Pt6CrHf (space group P4/mmm) | DFT-r2SCAN | average DOS within approximately ±0.4 eV of the Fermi level: 0.832 states/eV per atom | spin polarization around the Fermi energy: 41.92 % | maximum spin magnetic moment on a single atom: 3.427 Bohr magnetons
Ag2SrBa2 (space group P4/mbm), neutral silver vacancy, 30 atoms per supercell | BEEF-vdW | average DOS within approximately ±0.4 eV of the Fermi level: 0.831 states/eV per atom
Al3CuNiPt (space group P3m1), neutral copper on the platinum site, 36 atoms per supercell | r2SCAN+SOC | average DOS within approximately ±0.4 eV of the Fermi level: 0.253 states/eV per atom
ScVCr2O6 (space group R3), Mg substituting for Cr (site 1 of 2), 1 in 8 | DFT-PBEsol | average DOS within approximately ±0.4 eV of the Fermi level: 0.376 states/eV per atom | spin polarization around the Fermi energy: -84.40 % | net spin magnetisation per cell: 14 Bohr magnetons | maximum spin magnetic moment on a single atom: 2.334 Bohr magnetons
Ni2Al9 (space group P21/c) | DFT-HSE06 | average DOS within approximately ±0.4 eV of the Fermi level: 0.276 states/eV per atom
Zr3Hf3CN3 (space group P1) | DFT-r2SCAN | average DOS within approximately ±0.4 eV of the Fermi level: 0.511 states/eV per atom
Zn9Hf2La (space group R-3m), neutral zinc vacancy (site 2 of 3), 36 atoms per supercell | r2SCAN+D3(BJ)-ATM | average DOS within approximately ±0.4 eV of the Fermi level: 0.650 states/eV per atom
Al3Ga2Ba3 (space group P63/mmc), indium dopant on a gallium site, 1 in every 8 substituted | HISS | average DOS within approximately ±0.4 eV of the Fermi level: 0.321 states/eV per atom
ordered Si0.5Ge0.25Sn0.25 (space group R-3m), indium dopant on a silicon site (next to 1 Si and 3 Sn), 1 in every 16 substituted | DFT-r2SCAN | average DOS within approximately ±0.4 eV of the Fermi level: 0.085 states/eV per atom
Ca3Pt4Zn7 (space group P-1), La substituting for Ca (18-fold site), 1 in 6 | DFT-PBEsol | average DOS within approximately ±0.4 eV of the Fermi level: 0.399 states/eV per atom
LaPt6Ga4 (space group P-6m2), Hg substituting for Ga (9-fold site), 1 in 12 | MS-PBEl | average DOS within approximately ±0.4 eV of the Fermi level: 0.407 states/eV per atom
1T-palladium disulfide | DFT (LDA) | average DOS within approximately ±0.4 eV of the Fermi level: 0.336 states/eV per atom
Ru2MoZr3Si3 (space group Cm), niobium dopant on a zirconium site (site 1 of 2), 1 in every 9 substituted | HSEsol | average DOS within approximately ±0.4 eV of the Fermi level: 0.258 states/eV per atom
MAX-phase GaV2C, tantalum dopant on a vanadium site, x_Ta = 25% | SCAN | average DOS within approximately ±0.4 eV of the Fermi level: 0.525 states/eV per atom
Ni3RuLa2As4 (space group C222), gallium dopant on an arsenic site (site 2 of 3), 1 in every 12 substituted | DFT-PBEsol | average DOS within approximately ±0.4 eV of the Fermi level: 0.576 states/eV per atom
ScYCSe (space group P-3m1), arsenic dopant on a carbon site (next to 6 Sc), 1 in every 8 substituted | v2-sregTM | average DOS within approximately ±0.4 eV of the Fermi level: 0.170 states/eV per atom
GaMn2W (space group Fm-3m), neutral manganese on the gallium site, 32 atoms per supercell | rVV10 | average DOS within approximately ±0.4 eV of the Fermi level: 0.841 states/eV per atom | spin polarization around the Fermi energy: -29.88 % | net spin magnetisation per cell: 7.885 Bohr magnetons | maximum spin magnetic moment on a single atom: 1.550 Bohr magnetons
Ca4RhAu3 (space group R-3m), neutral Rh-on-Au antisite (14-fold site), 32-atom cell | DFT-PBEsol | average DOS within approximately ±0.4 eV of the Fermi level: 0.442 states/eV per atom
Cr3Si-type SnMo3 | r2SCAN+rVV10+SOC | average DOS within approximately ±0.4 eV of the Fermi level: 0.553 states/eV per atom
Cr3Ti2Hf2N7 (space group R3m), arsenic dopant on a nitrogen site (site 6 of 7), x_As = 14.3% | AM05 | average DOS within approximately ±0.4 eV of the Fermi level: 0.439 states/eV per atom | spin polarization around the Fermi energy: -7.40 % | net spin magnetisation per cell: 4.866 Bohr magnetons | maximum spin magnetic moment on a single atom: 2.312 Bohr magnetons
1T'-TaTe2 (space group C2/m), La substituting for Ta (site 2 of 2), 16.7% La | r2SCAN+D3(BJ)-ATM+SOC | average DOS within approximately ±0.4 eV of the Fermi level: 0.538 states/eV per atom
Zn2RhTa (space group P4mm) | HISS | average DOS within approximately ±0.4 eV of the Fermi level: 0.242 states/eV per atom
FeB4 (iron tetraboride) (space group Pnnm), chromium dopant on an iron site, 1 in every 8 substituted | DFT (LDA) | average DOS within approximately ±0.4 eV of the Fermi level: 0.355 states/eV per atom
1T-VS2 (space group P-3m1) | r2SCAN+D3(BJ) | average DOS within approximately ±0.4 eV of the Fermi level: 0.574 states/eV per atom | spin polarization around the Fermi energy: 66.24 % | maximum spin magnetic moment on a single atom: 1.156 Bohr magnetons